First-principles data

Calculations on tetragonal Mg₅Rb₅CsBr₂Cl₁₄ in I4mm with r2SCAN+rVV10 yield a theoretical density of 3.15 g/cm³, a formation energy ΔE_cp relative to the most competing phases of 4 meV/atom and an energy of cohesion of 3.56 eV per atom.
With HSEsol, we obtain for monoclinic Mg₁₆Ge₁₆Sb₃₁H in P2 a theoretical density of 4.57 g/cm³ and a formation energy ΔE_cp relative to the most competing phases of 126 meV/atom.